Crystal & Space group & Case & Functional & Remark & Result \\
\hline
solid Ni(C10H20N3S2)2 (C10H20N3S2 has SMILES CCN(CC)C(=S)N=C([S-])N(CC)CC) & - & 2 formula units per primitive cell of the P-1 molecular crystal & rev-vdW-DF2 & this method missed its lab check on differences between like compounds; this functional's sublimation energies depend on the pseudopotentials & static sublimation energy without vibrational contributions 221.2 kJ/mol; subl. enthalpy (298 K) 218.0 kJ/mol; energy required to separate the crystal into isolated molecules frozen at their crystal geometry 229.4 kJ/mol; energy change upon gas-phase geometry optimization of a molecule extracted from the crystal -8.2 kJ/mol \\
borophosphosilicate glass with three B and two P to 14 Si (modelled as Si28B6P4O75) & - & reaction B-O + NH3 → B-NH2 + H-O of one molecule with one B-O bond, at one 1.38 Å bond picked for a low transition state, with the attacked B bonded to 3 O, and the leaving O to 1 B and 1 P at an angle of 140° to the bond & r2SCAN on r2SCAN+rVV10 geometries & not checked against measurements; the glass is a bond-switching model & pre-reaction complex (PRC) formation energy from the free gas molecule and the empty glass host -0.69 eV \\
aluminum nitride AlN & P63mc, hexagonal & periodically ordered alloy containing 1 Si_N per 8 N lattice sites, WZ structure, P3m1 Al8N7Si cell, charge state q = 0, tension ∥ [0001], other σij = 0 & r²SCAN & run without spin, though a magnetic state lies lower at the highest stress & volumetric strain at a tensile strain of 10.4% 6.9 %; volumetric strain at a tensile strain of 10.7% 7.2 %; volumetric strain at a tensile strain of 11% 7.4 % \\
gaseous Ge(dmamp)2 & - & dmamp: 1-dimethylamino-2-methyl-2-propoxo & PBE0-D3(BJ) & - & dipole moment of the molecule, μ 0.88 D; highest occupied molecular orbital (HOMO) energy -5.43 eV; calculated frontier orbital energy gap 5.22 eV; ZPVE 1052.4 kJ/mol; standard-state entropy at 298 K 616 J/(mol K); harmonic ν̃ of the most intense IR band 3000 cm-1 \\
clean (110) facet of Mo & - & reaction MoO2Cl2 → MoOCl2* + O* at a full inhibitor layer of ethanol (bound by EtOH → C2H5O* + ½ H2; 5.9 per nm²), 1.54 nm² surface unit cell & r2SCAN+rVV10 & not checked against measurements; from a constrained structure, not a true saddle; the inhibitors move aside, over an unknown barrier; the top may be a constrained point on the way into the layer & ΔETS (vs. separated reactants) -0.94 eV; shift of the transition-state energy by the inhibitor, inhibited less uninhibited surface, each at its best site 4.22 eV \\
methylated amorphous SiO2 with 2.8 Si-CH3/nm² and 1.4 OH/nm² (model of SiOCH) & - & reaction phenol → OPh* + H* (by O-H scission, opening one of the surface's Si-O bonds), supercell area 1.45 nm², p_gas = 10 Pa & transition-state theory on rev-vdW-DF2//r2SCAN+rVV10 & this method missed its lab check on sticking probabilities; one patch of a glass that a learned potential made; the product can fall back, so it assumes a further step that takes 1 s; the slab may have a lower form & log10 of the net rate per site in s⁻¹ at 150 °C, ignoring competing reactions -7.2; log10 of the net rate per site in s⁻¹ at 250 °C, ignoring competing reactions -8.4; log10 of the net rate per site in s⁻¹ at 350 °C, ignoring competing reactions -9.3; log10 of the net rate per site in s⁻¹ at 450 °C, ignoring competing reactions -9.8 \\
β-Si3N4(0001) slab capped with 6.0 NH2/nm² and 6.0 NH/nm² & - & etch step (*N)2HfF2 + H2O(g) → (*N)HfF2(OH) + *NH (H2O breaking the Hf-N back bond; once the site has reacted with 1 HF; Hf in place of the reacting Si atom; the site also has a dative bond to *NH; the site also has a dative bond to *NH2), 1.50 nm² supercell & rev-vdW-DF2//r2SCAN+rVV10 & not checked against measurements & E_ads = E(surface + reactant) − E(surface) − E(reactant) -0.58 eV; reaction energy ΔEr (product relative to isolated reactants) -0.92 eV \\
reduced-density amorphous InGaZnO4 (ρ = 5.53 g cm⁻³) & - & Ga atom (bonded to 4 O; 3.93 Å from the defect) at an O vacancy holding two H (charge 0; as two H on metals; the missing O was bonded to 1 Ga and 2 Zn; nearest metals Zn at 1.7 Å, Ga at 2.2 Å, Zn at 2.6 Å, Zn at 3.3 Å and Ga at 3.7 Å) & r²SCAN & such values missed their lab check; a learned potential made the glass; includes a lasting rearrangement of the glass & ⁷¹Ga QCC (C_Q) -18.8 MHz; asymmetry parameter η of the electric field gradient tensor 0.63 \\
non-crystalline In–Ga–Zn oxide with [In]:[Ga]:[Zn] = 3:1:2 & - & O atom (bonded to 2 In and 1 Zn at 1.93 to 2.14 Å), pristine, quenched model 3 & LAK on r2SCAN geometries & such values missed their lab check; a learned potential made the glass & C_Q(¹⁷O) 2.50 MHz \\
V_O defect in the interface region of a-SiO2 on a-InGaZnO4, interface model 2 & - & 6.6 Å deep in a-InGaZnO4 from interface 1, bonded to 3 Ga and 1 In, for EF at the valence band edge of a-InGaZnO4 and O2 molecules as the reservoir & HSE06 & one site in one model; not checked against measurements & ΔHf (q = +1) 2.75 eV; ΔHf (q = 0) 4.73 eV \\
clean Cu(100) single-crystal surface & - & ordered monolayer of the thiol C18H38S (R-SH → RS* + ½ H2, R = octadecyl), molecular coverage 3.94 nm⁻², 1 per periodic cell & rev-vdW-DF2 & without the metal adatoms that real thiolates bind & number of tail bonds in the gauche conformation 0 per cell; average number of bonds to the surface 4 per molecule; average S–Cu bond length (molecule–surface) 2.39 angstrom \\
intermetallic LaAuSn & P63mc, hexagonal & at the r2SCAN equilibrium geometry & HSE06 + Boltzmann transport with a constant mean free path & the same calculation in r2SCAN missed its lab check; its Fermi surface is small, so slight doping could change this greatly & nH(295 K) from the magnitude of the mean Hall coefficient 0.290 ×10²² cm⁻³; μ_Hall/ℓ (T = 295 K, MFP ℓ in nm) 0.936 cm²/(V s) \\